Calculated properties

## initially bare Pd(111), after adsorbing 22.9 F per nm², removal of one surface atom as PdF2(g), 0.79 nm² cell
rev-vdW-DF2//r²SCAN+rVV10 results
remark: not checked against measurements; a rebuilt layer, which a real surface needn't reach; an upper bound; its electronic state is in doubt; r2SCAN+rVV10's magnetism here may be an artefact
removal energy of the most easily removed site found, with surface species providing any ligands: 2.50 eV